Simulation summary

Q: What does HISS give for tetragonal K2TeBr4I2 in I4/m, tetragonal?
A: The calculated direct band gap is 3.007 eV, the harmonic average of the effective mass of holes over crystal directions is 0.960 m_0, the arithmetic mean of the Voigt and Reuss shear moduli is 4.47 GPa, the E_VRH is 11.40 GPa, the C11 is 12.23 GPa and the C12 is 3.64 GPa.

Task: estimate the HSE06 result for cubic MoAl in Pm-3m, cubic.
Answer: atomic volume 15 Å^3/atom

Q: What does PBEsol give for tetragonal MoRuHg in I4mm, tetragonal?
A: The atomic volume is 16 Å^3/atom.

Q: What does HSE06 give for tetragonal Co5AlIn2 in I4/mmm, tetragonal?
A: The calculated band gap is 0.0 eV.